{"compound": "butanal adsorbed on amorphous SiO2 with 4.1 F per nm²", "system": "coverage 0.69 per nm², reacted: its O on 1 Si, 1 of its C on 1 O, inserted into a surface bond, and in the surface 1 Si-O bond opened", "method": "r2SCAN+rVV10", "remark": "not checked against measurements; one small patch, and a learned potential made the glass; the surface is metastable, as it has a lower form; other products may be lower", "reactive adsorption energy relative to the gas-phase molecule (negative = exothermic) [eV]": -1.17}
{"compound": "SrTiO3 perovskite", "system": "(001) film clamped to the lattice of SrMoO3, space group Ima2, pseudocubic axes a ≤ b, single domain at 0 K and fixed strain", "method": "LDA", "remark": "the same calculation in r2SCAN+rVV10 missed its lab check; the cell is polar, so this may be a frozen ferroelectric's response; omits the quantum motion that keeps real SrTiO3 non-polar", "average static dielectric constant": 110, "out-of-plane static dielectric constant": 105, "static κ along the a axis": 113, "static permittivity ε_b": 113, "static dielectric constant along c": 105}
{"compound": "β-Si3N4(0001) slab carrying 6.0 OH and 6.0 NH surface groups per nm²", "system": "MoOF4 adsorbed, 1.50 nm² cell", "method": "r2SCAN+rVV10", "remark": "includes a surface proton's move; the slab has a lower form", "minimum interatomic distance between Mo of the adsorbed molecule and O of the substrate surface [Å]": 1.94, "minimum interatomic distance between F of the adsorbed molecule and H of the substrate surface [Å]": 1.71, "largest relative Mo–F bond length change (elongation) in the adsorbed molecule [%]": 11, "Q_Bader(adsorbate) [e]": -0.33}
{"compound": "CuAl2", "space_group": "I4/mcm", "system": "free-standing 0.37 nm thick (101) film, 6 atomic layers, both faces Al-terminated and cut 0.34 Å above the next Cu layer", "method": "PBEsol on rescaled r2SCAN geometries", "remark": "this method missed its lab check on elements' work functions", "workfunction ϕ [eV]": 4.53}
{"compound": "Ti-segregated Ru(0001)/3C-SiC(111) coincidence interface, Si-terminated", "system": "one solute atom per 0.76 nm², matched at 4:3 surface cells, rotated by 30°, SiC strained by 1.4% and 1.4%", "method": "RPBE", "remark": "the same calculation in r2SCAN missed its lab check; an idealized interface, with no sites tried inside the SiC; a lower, rearranged form on a fracture surface isn't counted", "free-surface minus interface segregation energy per solute atom (Rice-Wang, negative = embrittling), with the solute on the Ru fracture surface [eV]": 0.49}
{"compound": "Hf(NH)Cl4 on the Hf/N-terminated (100) surface of HfN", "method": "RPBE//rev-vdW-DF2", "remark": "the same calculation in rev-vdW-DF2 missed its lab check; the program warned about an electronic state", "formation energy taking Hf(s), HCl(g), NH3(g) and H2(g) as the reference states [eV]": -9.20}
{"compound": "clean NiAl(110)", "system": "C atom (in CH3; bonded to 3 H, and to Al and 2 Ni of the surface) of reacted GaMe3 (split into C2H6Ga (on Ni) and CH3 (on Al and Ni)), coverage 1.08 per nm²", "method": "r2SCAN ΔSCF on r2SCAN+rVV10 geometries", "remark": "its lab check passed, but had no case like this; other products may be lower", "E_B(C 1s) (E_F = 0, calibrated to one experimental line) [eV]": 284.05}
{"compound": "SiBr2I adsorbed on Si-terminated NbSi2(10-12)", "method": "optB88-vdW//rev-vdW-DF2", "remark": "the same calculation in rev-vdW-DF2 missed its lab check", "formation energy relative to HBr(g), SiH4(g), HI(g) and H2(g) [eV]": -3.62}
{"compound": "cubic diamond (C)", "system": "As–vacancy pair (As(C)–v(C)), charge +1, spin 1, about D3d symmetry, nucleus: C with 3 C at 1.51 to 1.54 Å and 1 As at 2.02 Å, with the most spin, mean of 6 alike", "method": "HSE06", "principal ¹³C hyperfine coupling constant of smallest magnitude [MHz]": 17.9, "A(¹³C) principal value (second largest in magnitude) [MHz]": 18.1, "largest-magnitude principal value of the ¹³C hyperfine tensor [MHz]": 53.3, "part of the ¹³C hyperfine constant a_iso due to core-electron spin polarization [MHz]": -13.6}
{"compound": "scandium–copper neutral-atom pair in isolation", "system": "lowest electronic state found", "method": "scalar-relativistic r2SCAN", "energy of the second-lowest electron configuration found relative to the lowest at r = 1 Å [eV]": 0.28, "energy of the second-lowest electron configuration found relative to the lowest at r = 1.1 Å [eV]": 0.23, "energy of the second-lowest electron configuration found relative to the lowest at r = 1.2 Å [eV]": 0.23, "energy of the second-lowest electron configuration found relative to the lowest at r = 1.3 Å [eV]": 0.23, "energy of the second-lowest electron configuration found relative to the lowest at r = 1.4 Å [eV]": 0.21, "energy of the second-lowest electron configuration found relative to the lowest at r = 1.5 Å [eV]": 0.14}
{"compound": "Si-N bond-breaking reaction in wet etching of silicon nitride by aqueous HF plus H3O⁺ (cluster model Si(OH)3-NHSiF3)", "system": "3 further explicit waters, etchant at 1 mol/L, its parts already together, associative path", "method": "ωB97M-V/SMD//B3LYP-D4", "remark": "this method missed its lab check", "electronic energy of the adduct (third intermediate) referenced to the infinitely separated reactants [kJ mol⁻¹]": -63.5, "electronic energy of the fourth transition state relative to the separated reactants (Si-N breaks and H transfer) [kJ/mol]": -52.7, "electronic energy of the product complex relative to the isolated reactants [kJ mol⁻¹]": -96.7}
{"compound": "HfZrO4", "space_group": "Pc", "system": "vacancy of Zr, polar orthorhombic phase, Hf and Zr in alternate (001) planes, charge -4, atom: Hf with 7 O at 1.98 to 2.29 Å, 3.4 Å from the defect", "method": "r²SCAN", "Hf Bader charge q (ground state) [e]": 2.62, "change in Hf Bader charge relative to the perfect crystal [e]": -0.04}